AuCN [#183]
functional: optB88-vdW
computed E_g (direct): 1.377 eV

ReCoB2 [#38]
functional: HSEsol
mean atomic volume: 9 Å3/atom

Pb4CdSTe4 [#166], P = 2 GPa
functional: DFT-r2SCAN
relative volume change: -3.832 %

N3Cl [#36], P = 4 GPa
functional: HISS
computed E_g (direct): 4.228 eV

Hg4S3Te [#38], lattice parameters set to Cd4S3Te values
functional: DFT-r2SCAN
average nearest-neighbor distance: 2.583 Å
Hg-site bond length averaged over the 4 nearest neighbours: 2.623 Å

BeCuAlSe3 [#8]
functional: DFT-HSE06
computed E_gap: 2.4 eV

Ir2Al2Ge [#164]
functional: MACE-MPA-0 (machine-learned potential)
mean atomic volume: 16 Å3/atom

SrMgZn2F8 [#65], ε_biax = +2.4% in the (001) plane
functional: GLLB-SC
computed E_g (direct): 8.819 eV